Compound	Case	Method	Remark	Result
α-cristobalite SiO2(101) with 4.9 single silanols per nm²	band of the bend of OH bonded to Si (mixed with the Si-O stretch of OH bonded to Si; motion of the slab's own bonds; 5 modes per cell) at the reacting site after the step Zr-O-H* + HfCl4 → Zr-O-HfCl3* + HCl (earlier: ZrCl4 binds at O-H and loses Cl as HCl, then H2O replaces the grafted group's Cl with OH, releasing HCl (three times)), 1.6 nm² cell	PBEsol	not checked against measurements; the product may have lower forms	absolute IR intensity A per cell (E-field perpendicular to the surface) 210 km/mol
(2×1)-reconstructed Si(100) surface with each dimer capped by one NH$_2$ and one H and all NH$_2$ on the same side of the row	band of the scissor of NH2 bonded to Si (2 modes per cell) at the reacting site after the step N-H* + HfCl4 → N-HfCl3* + HCl, 1.2 nm² per periodic cell	rev-vdW-DF2	not checked against measurements; the product may have lower forms	absolute IR intensity A per cell (E-field perpendicular to the surface) 20 km/mol
β-phase Si$_3$N$_4$ (0001) surface with areal densities of 6.0 NH$_2$/nm² and 6.0 NH/nm²	band of the scissor of NH2 bonded to Si (5 modes per cell) at the reacting site before the step Ru(dmbd)(CO)3 → Ru(dmbd)(CO)2* + CO (dmbd = 2,3-dimethylbutadiene), 1.5 nm² per periodic cell	PBEsol	not checked against measurements; rough, from few k-points	sum of the two in-plane components of the infrared intensity per cell 43 km/mol
amorphous InGaZnO$_4$ with a surface OH density of 6.9 nm⁻²	band of the symmetric C-H stretch of CH2 bonded to C and N (2 modes per cell) at the reacting site before the step O-H* + O-SiH2(NEt2)* → (O)2SiH2* + HNEt2 (earlier: SiH2(NEt2)2 binds at O-H and loses NEt2 as HNEt2), 1.2 nm² per periodic cell	rev-vdW-DF2	not checked against measurements; one small patch, and a learned potential made the glass	absolute IR intensity A per cell (E-field perpendicular to the surface) 27 km/mol
clean Ru(0001) surface	band of the C-C stretch of CH3 bonded to C (one mode per cell) at the reacting site before the step Et* → CH2=CH2* + H* (earlier: Et is adsorbed alone), 1.0 nm² per periodic cell	r²SCAN+rVV10	not checked against measurements	absolute IR intensity A per cell (E-field perpendicular to the surface) 1.4 km/mol